According to r²SCAN, TiFePt6 [P4/mmm] has a nearest neighbours (Pt–Pt) of 2.75 Å, a nearest neighbours (Ti–Pt) of 2.75 Å and a nearest neighbours (Fe–Pt) of 2.76 Å.
According to r²SCAN, ordered Zr0.5Ti0.5Nb2 [P2/m] has a nearest neighbours (Nb–Nb) of 2.56 Å, a nearest neighbours (Zr–Nb) of 2.81 Å and a nearest neighbours (Ti–Nb) of 2.83 Å.
At the r²SCAN level, Hf2FeAs2 [P63/mmc] shows a nearest neighbours (Fe–As) of 2.33 Å and a nearest neighbours (Hf–As) of 2.73 Å.
According to r²SCAN, MgRuSi [Fmmm] has a nearest neighbours (Si–Si) of 2.35 Å, a nearest neighbours (Ru–Si) of 2.37 Å and a nearest neighbours (Mg–Ru) of 2.76 Å.
According to r²SCAN, RhPtCuIn [F-43m] has a nearest neighbours (Pt–Cu) of 2.69 Å, a nearest neighbours (Rh–Cu) of 2.69 Å and a nearest neighbours (Rh–In) of 2.69 Å.
According to r²SCAN, SrMg5Ir2 [Immm] has a nearest neighbours (Mg–Ir) of 2.55 Å and a nearest neighbours (Sr–Ir) of 3.34 Å.
At the r²SCAN level, Ta2Al3 [C2/m] shows a nearest neighbours (Ta–Al) of 2.68 Å and a nearest neighbours (Al–Al) of 2.79 Å.
According to r²SCAN+rVV10, PdTeI2 [P-1] has a nearest neighbours (Pd–Te) of 2.60 Å, a nearest neighbours (Pd–I) of 2.74 Å and a nearest neighbours (Te–I) of 2.88 Å.
At the r²SCAN level, SrCa2Al4 [Immm] shows a nearest neighbours (Al–Al) of 2.70 Å, a nearest neighbours (Ca–Al) of 3.23 Å and a nearest neighbours (Sr–Al) of 3.38 Å.
At the r²SCAN level, CaGeO3 [R-3] shows a nearest neighbours (Ge–O) of 1.89 Å and a nearest neighbours (Ca–O) of 2.24 Å.
At the r²SCAN level, Mg4NiRh3 [R-3m] shows a nearest neighbours (Mg–Rh) of 2.62 Å and a nearest neighbours (Mg–Ni) of 2.66 Å.
At the r²SCAN level, LaYTeO6 [P-31c] shows a nearest neighbours (Te–O) of 1.93 Å, a nearest neighbours (Y–O) of 2.26 Å and a nearest neighbours (La–O) of 2.47 Å.
At the r²SCAN level, Y2Cu2P3 [C2/m] shows a nearest neighbours (P–P) of 2.25 Å, a nearest neighbours (Cu–P) of 2.32 Å and a nearest neighbours (Y–P) of 2.77 Å.
At the r²SCAN level, Pt2RhSi [C2/m] shows a nearest neighbours (Pt–Si) of 2.37 Å and a nearest neighbours (Rh–Si) of 2.37 Å.
At the r²SCAN level, Hf6RuSb2 [P-62m] shows a nearest neighbours (Hf–Ru) of 2.64 Å and a nearest neighbours (Hf–Sb) of 2.98 Å.
At the r²SCAN level, BaPdPtAl5 [Imm2] shows a nearest neighbours (Pd–Al) of 2.37 Å, a nearest neighbours (Pt–Al) of 2.39 Å and a nearest neighbours (Ba–Pd) of 3.49 Å.
At the r²SCAN+rVV10 level, PbRuF7 [P-1] shows a nearest neighbours (Ru–F) of 1.86 Å and a nearest neighbours (Pb–F) of 2.29 Å.
At the r²SCAN+U level, CoFeP4O12 [C2/c] shows a nearest neighbours (P–O) of 1.47 Å, a nearest neighbours (Co–O) of 2.04 Å and a nearest neighbours (Fe–O) of 2.04 Å.
According to r²SCAN, RuV4S8 [P63/mmc] has a nearest neighbours (V–S) of 2.32 Å and a nearest neighbours (Ru–S) of 2.37 Å.
At the r²SCAN level, CaMg4Zn2 [Cmmm] shows a nearest neighbours (Zn–Zn) of 2.45 Å, a nearest neighbours (Mg–Zn) of 2.76 Å and a nearest neighbours (Ca–Zn) of 3.30 Å.
According to r²SCAN+U, AcGeMoO6 [P312] has a nearest neighbours (Ge–O) of 1.89 Å, a nearest neighbours (Mo–O) of 1.97 Å and a nearest neighbours (Ac–O) of 2.56 Å.
At the r²SCAN+rVV10 level, C11H10ClNO3 [P21] shows a nearest neighbours (H–O) of 1.00 Å, a nearest neighbours (H–N) of 1.02 Å, a nearest neighbours (C–H) of 1.08 Å, a nearest neighbours (C–O) of 1.22 Å, a nearest neighbours (C–C) of 1.35 Å and a nearest neighbours (C–Cl) of 1.73 Å.
According to r²SCAN, K3Mo2O6F3 [P63/mmc] has a nearest neighbours (Mo–O) of 1.73 Å, a nearest neighbours (Mo–F) of 2.18 Å and a nearest neighbours (K–O) of 2.78 Å.
According to r²SCAN, SrLaCu4 [Pmmm] has a nearest neighbours (Cu–Cu) of 2.43 Å, a nearest neighbours (La–Cu) of 3.17 Å and a nearest neighbours (Sr–Cu) of 3.20 Å.
At the r²SCAN level, DyHo2YN4 [P2/m] shows a nearest neighbours (Ho–N) of 2.43 Å, a nearest neighbours (Dy–N) of 2.44 Å and a nearest neighbours (Y–N) of 2.44 Å.
According to r²SCAN+U, Cu2FeTi3(PO4)6 [P1] has a nearest neighbours (P–O) of 1.51 Å, a nearest neighbours (Ti–O) of 1.87 Å, a nearest neighbours (Fe–O) of 1.92 Å and a nearest neighbours (Cu–O) of 1.94 Å.
According to r²SCAN, SrRh2SiP [I4mm] has a nearest neighbours (Rh–Si) of 2.38 Å, a nearest neighbours (Rh–P) of 2.39 Å and a nearest neighbours (Sr–P) of 3.18 Å.
According to r²SCAN, Zr2BiSb2 [P4/mbm] has a nearest neighbours (Zr–Sb) of 3.03 Å and a nearest neighbours (Zr–Bi) of 3.07 Å.
At the r²SCAN+rVV10 level, Tl2TmNpSe4 [P2/m] shows a nearest neighbours (Tm–Se) of 2.83 Å, a nearest neighbours (Np–Se) of 2.92 Å and a nearest neighbours (Tl–Se) of 3.26 Å.
According to r²SCAN, Zr2Ti4C3S3 [C2/c] has a nearest neighbours (Ti–C) of 2.15 Å, a nearest neighbours (Zr–C) of 2.25 Å and a nearest neighbours (Ti–S) of 2.56 Å.
At the r²SCAN level, SrCaMgAg [F-43m] shows a nearest neighbours (Ca–Mg) of 3.41 Å, a nearest neighbours (Sr–Ag) of 3.41 Å and a nearest neighbours (Sr–Mg) of 3.41 Å.
At the r²SCAN+U level, K2BaCu(NO2)6 [Fmmm] shows a nearest neighbours (N–O) of 1.24 Å, a nearest neighbours (Cu–N) of 2.03 Å, a nearest neighbours (Ba–O) of 2.84 Å and a nearest neighbours (K–O) of 3.11 Å.